Simulation summary

Within ωB97M-V//ωB97X-D3(BJ), rearranged SeO₂F⁺ → SeO₂ + F⁺ (gas phase) (remark: not checked against measurements) is found to have a reaction energy for dissociation at 0 K of 8.58 eV. Within ωB97M-V//ωB97X-D3(BJ), the gas-phase dissociation BH(PH3)⁻ → B(PH3) + H⁻ (remark: not checked against measurements; a ground state's spin is unsure) is found to have a reaction energy for dissociation at 0 K of 3.52 eV. Within ωB97M-V//ωB97X-D3(BJ), the reaction CF₃OCHF₂⁺(g) → CF₃O(g) + CHF₂⁺(g) (parent molecule: difluoromethyl trifluoromethyl ether) (remark: not checked against measurements; the ion is at best metastable) is found to have a reaction energy for dissociation at 0 K of 0.53 eV. I⁻ formation from gas-phase PdI⁻ by Pd atom loss was studied in ωB97M-V//ωB97X-D3(BJ) (remark: not checked against measurements; includes a large, rough spin-orbit shift), where its reaction energy for dissociation at 0 K equals 1.14 eV. the dissociation of SiH₂(NSi₂H₆)⁻ into SiH(NSi₂H₆)⁻ and H in the gas phase was studied in ωB97M-V//ωB97X-D3(BJ) (remark: not checked against measurements), where its reaction energy for dissociation at 0 K equals 3.29 eV. Within ωB97M-V//ωB97X-D3(BJ), the reaction Ru(CO)₃(NH₃)⁺(g) → Ru(CO)₂(NH₃)(g) + CO⁺(g) (remark: not checked against measurements) is found to have a reaction energy for dissociation at 0 K of 9.30 eV. Within ωB97M-V//ωB97X-D3(BJ), the gas-phase dissociation Rh(Me-amd)(C2H4)⁺ → Rh(Me-amd)⁺ + C2H4 (Me-amd: N,N'-dimethylacetamidinato) (remark: not checked against measurements) is found to have a reaction energy for dissociation at 0 K of 1.68 eV. the gas-phase dissociation NMe2⁻ → MeN=CH2 + H⁻ (parent molecule: dimethylaminyl radical) was studied in ωB97M-V//ωB97X-D3(BJ) (remark: not checked against measurements), where its reaction energy for dissociation at 0 K equals 1.16 eV. the GeHI + I⁺ dissociation channel of isolated GeHI₂⁺ was studied in ωB97M-V//ωB97X-D3(BJ) (remark: not checked against measurements), where its reaction energy for dissociation at 0 K equals 4.00 eV. Within ωB97M-V//ωB97X-D3(BJ), the Zr⁺ + Br dissociation channel of isolated ZrBr⁺ (remark: not checked against measurements; includes a large, rough spin-orbit shift; an atom's spin-orbit lowering may be too small) is found to have a reaction energy for dissociation at 0 K of 3.97 eV. Within ωB97M-V//ωB97X-D3(BJ), the Ir(CO)₂ + F⁺ dissociation channel of isolated IrF(CO)₂⁺ (remark: not checked against measurements) is found to have a reaction energy for dissociation at 0 K of 12.55 eV. the gas-phase dissociation GeH2(tBu)⁺ → GeH2⁺ (as loosely held pieces) + tBu was studied in ωB97M-V//ωB97X-D3(BJ) (remark: not checked against measurements), where its reaction energy for dissociation at 0 K equals 3.52 eV. ZrClI⁺ formation from gaseous ZrCl₂I⁺ by neutral loss of Cl was studied in ωB97M-V//ωB97X-D3(BJ) (remark: not checked against measurements), where its reaction energy for dissociation at 0 K equals 4.59 eV. Within ωB97M-V//ωB97X-D3(BJ), the SiH(NH₂) + H⁺ dissociation channel of isolated SiH₂(NH₂)⁺ (remark: not checked against measurements) is found to have a reaction energy for dissociation at 0 K of 8.93 eV. Within ωB97M-V//ωB97X-D3(BJ), the gas-phase dissociation AlCl2(OEt)⁺ → AlCl(OEt)⁺ + Cl (remark: not checked against measurements) is found to have a reaction energy for dissociation at 0 K of 2.18 eV. the HfCl₃(CO) + Cl⁺ dissociation channel of isolated HfCl₄(CO)⁺ was studied in ωB97M-V//ωB97X-D3(BJ) (remark: not checked against measurements), where its reaction energy for dissociation at 0 K equals 7.07 eV. Within ωB97M-V//ωB97X-D3(BJ), the gas-phase dissociation Ti(NEtMe)⁻ → Ti⁻ + NEtMe (remark: not checked against measurements) is found to have a reaction energy for dissociation at 0 K of 3.36 eV. the gas-phase dissociation Rh(PF3)⁺ → Rh⁺ + PF3 was studied in ωB97M-V//ωB97X-D3(BJ) (remark: not checked against measurements; an atom's spin-orbit lowering may be too small), where its reaction energy for dissociation at 0 K equals 1.62 eV. Within ωB97M-V//ωB97X-D3(BJ), RuOBr₂⁺ formation from gaseous RuO₂Br₂⁺ by neutral loss of O (remark: not checked against measurements) is found to have a reaction energy for dissociation at 0 K of 3.01 eV. Within ωB97M-V//ωB97X-D3(BJ), the gas-phase dissociation nPrOH⁺ → nPr⁺ (rearranged) + OH (parent molecule: 1-propanol) (remark: not checked against measurements) is found to have a reaction energy for dissociation at 0 K of 1.32 eV. Within ωB97M-V//ωB97X-D3(BJ), the IrF₂ + O⁺ dissociation channel of isolated IrOF₂⁺ (remark: not checked against measurements; includes a large, rough spin-orbit shift) is found to have a reaction energy for dissociation at 0 K of 7.11 eV. the gas-phase dissociation InMeF⁻ → InMe⁻ + F was studied in ωB97M-V//ωB97X-D3(BJ) (remark: not checked against measurements), where its reaction energy for dissociation at 0 K equals 5.45 eV. Within ωB97M-V//ωB97X-D3(BJ), the dissociation of WF₃(NH₂)⁻ into WF₂(NH₂)⁻ and F in the gas phase (remark: not checked against measurements) is found to have a reaction energy for dissociation at 0 K of 5.92 eV. the gas-phase dissociation Fe(dmbd)⁻ → Fe⁻ + dmbd (dmbd: 2,3-dimethylbutadiene) was studied in ωB97M-V//ωB97X-D3(BJ) (remark: not checked against measurements; a ground state's spin is unsure; the ion may have a lower form), where its reaction energy for dissociation at 0 K equals 1.03 eV.